Q: What does r²SCAN give for CaPt2Si2 (space group I4/mmm)?
A: The net magnetic moment μ is 0.0 μB per atom.

Q: What does r²SCAN give for NiLu2BaO5 (space group Immm, no. 71)?
A: The net magnetic moment μ is 0.0 μB per atom.

Task: estimate the r²SCAN result for InLa3 (space group Pmmn, no. 59).
Answer: net magnetic moment μ 0.0 μB per atom

Q: What does r²SCAN give for MoWO6 (space group R3, no. 146)?
A: The net magnetic moment μ is 0.0 μB per atom.

Q: What does r²SCAN+rVV10 give for MgI2 (space group R-3m, no. 166)?
A: The net magnetic moment μ is 0.0 μB per atom.

Q: What does PBE give for MoCuLiO4 (space group I-4, no. 82)?
A: The net magnetic moment μ is 0.0 μB per atom.

Task: estimate the r²SCAN+rVV10 result for Tc3O8Cl2 (space group C2/m, no. 12).
Answer: net magnetic moment μ 0.0 μB per atom

Task: estimate the PBE result for Ti2SbTe2 (space group R-3m, no. 166).
Answer: net magnetic moment μ 0.0 μB per atom

Q: What does r²SCAN+rVV10 give for O3-type CrKO2?
A: The net magnetic moment μ is 0.0 μB per atom.

Q: What does r²SCAN give for BaAg2SnS4 (space group I222)?
A: The net magnetic moment μ is 0.0 μB per atom.

Q: What does r²SCAN give for RhCeSi2 (space group Cmcm, no. 63)?
A: The net magnetic moment μ is 0.0 μB per atom.

Task: estimate the r²SCAN+U result for Mn2VOF5 (space group Pmn21) (remark: the magnetic order is undecided).
Answer: net magnetic moment μ 0.2 μB per atom

Task: estimate the r²SCAN result for HfHgF6 (space group P-6, no. 174).
Answer: net magnetic moment μ 0.0 μB per atom

Task: estimate the r²SCAN result for FeO(OH) (space group I41md).
Answer: net magnetic moment μ 0.0 μB per atom

Q: What does r²SCAN give for Li2KP (space group R-3m, no. 166)?
A: The net magnetic moment μ is 0.0 μB per atom.

Task: estimate the PBE result for Li5ON (space group P63/mmc).
Answer: net magnetic moment μ 0.0 μB per atom